Simulation summary

PrAu4Zn (R3m) was studied in DFT (r2SCAN), where its formation energy per atom equals -0.5 eV/atom.